Computed values

| crystal | space group | system | theory | remark | result |
|---|---|---|---|---|---|
| ordered In0.8Ga0.2P0.8As0.2 | Imm2 | - | HSE | - | lowest optical phonon at the zone centre (negative if imaginary) 51.12 cm⁻¹ |
| Ca4Co | Pm-3m | - | PET-OMat-S (machine-learned potential) | - | lowest optical phonon at the zone centre (negative if imaginary) 68.88 cm⁻¹ |
| Ag2MgSiSe4 | I-42m | -1.5% uniaxial deformation along [001] | GGA-PBEsol | - | lowest optical phonon at the zone centre (negative if imaginary) 32.18 cm⁻¹ |
| tantalum(IV) sulfide | R-3m | -1.6% (0001) biaxial strain | DFT-LDA | - | lowest optical phonon at the zone centre (negative if imaginary) 234.0 cm⁻¹ |
| ordered CdSe0.5S0.25Te0.25 | Cmmm | - | DFT-LDA | doubtful | lowest optical phonon at the zone centre (negative if imaginary) -44.23 cm⁻¹ |
| LT-PtTiGe | - | -0.75% uniaxial deformation along [110] | r²SCAN | - | lowest optical phonon at the zone centre (negative if imaginary) 197.1 cm⁻¹; mean electronic relative permittivity 17.42; long-wavelength refractive index (mean over directions) 4.173 |
| SnV2 | I4/mmm | at 9 gigapascals | r²SCAN | - | lowest optical phonon at the zone centre (negative if imaginary) 201.2 cm⁻¹ |
| SrAu2GeSn | Imm2 | - | r²SCAN | - | lowest optical phonon at the zone centre (negative if imaginary) 26.84 cm⁻¹ |
| SnAu2BaSe4 | I222 | - | PET-OMat-S (machine-learned potential) | - | lowest optical phonon at the zone centre (negative if imaginary) 22.40 cm⁻¹ |
| Rb2CaMgAs2 | P-4m2 | - | DFT-LDA | - | lowest optical phonon at the zone centre (negative if imaginary) 65.90 cm⁻¹ |
| tetragonal yttrium dicarbide | I4/mmm | - | CHGNet 0.3.0 (machine-learned potential) | - | lowest optical phonon at the zone centre (negative if imaginary) 143.7 cm⁻¹ |
| ordered MgSe0.5Te0.5 | R-3m | +1% uniaxial deformation along [1-100] | SOGGA11 | - | lowest optical phonon at the zone centre (negative if imaginary) 86.00 cm⁻¹ |